First-principles data

According to WC, BaLuO6Br (space group P312) has an energy of formation of -1.64 eV per atom.
According to rVV10, Hf$_{3}$TaSe$_{6}$Te$_{2}$ (space group P2/m) has an energy of formation of -1.00 eV per atom.
According to WC, ScZr$_{4}$NbSi$_{4}$ (space group P4/m) (remark: doubtful: it includes the strain energy of another functional's geometry) has an energy of formation of -0.90 eV per atom.
According to r²SCAN+rVV10, TaMn$_{3}$S$_{8}$ (space group R-3m) has an energy of formation of -0.96 eV per atom.
At the PET-MAD-S 1.6 (machine-learned potential) level, SrZn2AgGa (space group I4mm) shows an energy of formation of -0.33 eV per atom.
At the rSCAN level, TlIrTe$_{2}$ (space group P-3m1) (remark: doubtful: it includes the strain energy of another functional's geometry) shows an energy of formation of -0.30 eV per atom.
According to HSE06, SrLaAgGe (space group F-43m) has an energy of formation of -0.52 eV per atom.
According to AM05, LaZr$_{3}$ (space group P4/mmm) has an energy of formation of 0.10 eV per atom.
At the OFR2 level, Sr$_{2}$CaZn$_{3}$ (space group P4/mmm) (remark: doubtful: it includes the strain energy of another functional's geometry) shows an energy of formation of -0.16 eV per atom.
At the SevenNet-0 (machine-learned potential) level, ReIn (space group P6/mmm) shows an energy of formation of 0.40 eV per atom.
At the LDA level, Mo$_{2}$SnP (space group Pmn2$_{1}$) (remark: doubtful: it includes the strain energy of another functional's geometry) shows an energy of formation of -0.20 eV per atom.
According to r²SCAN+D3(BJ)-ATM+SOC, In$_{3}$B$_{2}$P$_{2}$As$_{3}$ (space group R3m) has an energy of formation of 0.10 eV per atom.